Simulation summary

| Formula | System | Functional | Remark | Result |
|---|---|---|---|---|
| P substituted for Si at the coincidence interface of tetragonal MoSi2(110) and the TiN(001) surface | Γ = 1/1.06 atoms/nm², 6:12 interface supercell, twisted by 1.7°, TiN lattice strained 2.7% and -3.8% | RPBE | not checked against measurements; an idealized interface, with no sites tried inside the TiN | impurity segregation energy at the most favourable site with respect to a substitutional lattice site in bulk MoSi2 (negative = exothermic) -0.61 eV |
| Mn substituted for Si at the (211) twin boundary of C11b-type MoSi2 | areal solute density 1/0.85 nm⁻² | RPBE | not checked against measurements | impurity segregation energy at the most favourable site with respect to a substitutional lattice site in bulk MoSi2 (negative = exothermic) -1.34 eV |
| Cu substituting for Mo at the tetragonal MoSi2(110)/Ta-terminated WC-type TaN(0001) coincidence interface | Γ = 1/0.71 atoms/nm², 4:9 interface supercell, twisted by 0.1°, TaN lattice strained 2.8% and 2.5% | PBEsol | not checked against measurements; an idealized interface, with no sites tried inside the TaN | impurity segregation energy at the most favourable site with respect to a substitutional lattice site in bulk MoSi2 (negative = exothermic) -2.28 eV |
| As on Si at the coincident-site interface of tetragonal MoSi2 (110) and bcc Ta (110) | areal solute density 1/1.06 nm⁻², commensurate 3:7 surface cells, θ = 24.7°, ε(Ta) = 1.4%, -3.1% | r2SCAN | not checked against measurements; an idealized interface, with no sites tried inside the Ta | impurity segregation energy at the most favourable site with respect to a substitutional lattice site in bulk MoSi2 (negative = exothermic) -0.44 eV |
| As substituting for Si at the coincidence interface of tetragonal MoSi2(110) with Ru(0001) | substitutional Si site, distance to interface 1.2 Å, area per solute atom 1.24 nm², surface unit cell ratio 7:19, rotation angle 4.2°, Ru strain 1.6% and 1.3% | r2SCAN | not checked against measurements; an idealized interface, with no sites tried inside the Ru | impurity segregation energy with respect to a substitutional lattice site in bulk MoSi2 (negative if bound) -0.37 eV |
| Ti_Mo substitution at the coincidence-site-lattice interface between tetragonal MoSi2(110) and β-Si3N4(0001) | substituting on the most open Mo site, one solute atom per 0.53 nm², matched at 3:1 surface cells, rotated by 29.9°, Si3N4 strained by 3.1% and 2.8% | r2SCAN | not checked against measurements; an idealized interface, with no sites tried inside the Si3N4 | impurity segregation energy with respect to a substitutional lattice site in bulk MoSi2 (negative if bound) -0.13 eV |